Crystal; Symmetry; Case; Theory; Remark; Result
NH2/NH-terminated β-Si3N4(0001) (6.0 NH2 nm⁻², 6.0 NH nm⁻²); -; "band of the rock of CH3 bonded to C (mixed with the C-C stretch of CH3 bonded to C; the 3rd highest in wavenumber of 4 such; 4 modes per cell) at the reacting site after the step N-H* + Mo(NtBu)2(NMe2)2 → N-Mo(NtBu)2(NMe2)* + HNMe2, 1.5 nm² surface cell"; PBEsol; "such values missed their lab check in r2SCAN+rVV10; the product may have lower forms"; intensity-weighted mean harmonic frequency 895 cm⁻¹
amorphous SiO2 surface model (OH coverage = 4.1 nm⁻²); -; band of the antisymmetric C-H stretch of CH3 bonded to C (4 modes per cell) at the reacting site after the step O-H* + SiMe3(NEt2) → O-SiMe2(NEt2)* + CH4, 1.5 nm² surface cell; r2SCAN+rVV10; "such values missed their lab check in r2SCAN+rVV10; one small patch, and a learned potential made the glass; the product may have lower forms"; "intensity-weighted mean harmonic frequency 3104 cm⁻¹; anharmonic vibrational frequency in the Morse approximation 2977 cm⁻¹; harmonic frequency ω of the deuterated analog (D for H) 2298 cm⁻¹"
wurtzite GaN; P63mc; Fe on Ga's site next to interstitial Be, charge +1, Cs symmetry, local vibrational mode: the 3rd highest of 7, in a phonon gap; r2SCAN; its lab check passed, but had no case like this; harmonic wavenumber ν̃ 507 cm⁻¹
diamond-cubic germanium; Fd-3m; C-H pair (C_Ge–H_i), at the measured lattice, charge 0, C3v symmetry, local vibrational mode: the highest of 4, mainly a stretch of C-H; RPBE; -; harmonic mode frequency ω (64-site supercell, Brillouin zone sampled at one point) 2655 cm⁻¹
hafnium oxide; Pca21; Ti-H pair (Ti_Hf–H_i), charge +1, C1 symmetry, local vibrational mode: the highest of 3, mainly a stretch of O-H; RPBE at r2SCAN's lattice; rough, as the stretch pulls hard on its neighbours; harmonic wavenumber ν̃ 3378 cm⁻¹
Si(100)-(2×1):H with one H bonded to each Si of every dimer; -; "band of the Mo-N stretch of N bonded to two C and Mo (mixed with the skeletal bend at Mo bonded to three N and Si; symmetric N-C stretch of CH3 bonded to N; one mode per cell) at the reacting site after the step Si-H* + Mo(NtBu)2(NMe2)2 → Si-Mo(NtBu)2(NMe2)* + HNMe2, 1.2 nm² surface cell"; PBEsol; the product may have lower forms; band position (harmonic approximation) 574 cm⁻¹
alpha-alumina; R-3c; C-Ca pair (C_Al–Ca_Al), charge -3, C1 symmetry, local vibrational mode: the only one found about its light atoms; PBEsol at r2SCAN's lattice; its lab check passed, but had no case like this; harmonic wavenumber ν̃ 1051 cm⁻¹
clean Mo(110) surface; -; "band of the antisymmetric stretch of H bonded to Mo and Si (mixed with the symmetric stretch of H bonded to Mo and Si; the higher in wavenumber of 2 such; one mode per cell) at the reacting site before the step SiH2Cl* → SiH2* + Cl* (earlier: SiH2Cl2 dissociates at its bond to Cl), 1.1 nm² surface cell"; rev-vdW-DF2; such values missed their lab check in r2SCAN+rVV10; band position (harmonic approximation) 1159 cm⁻¹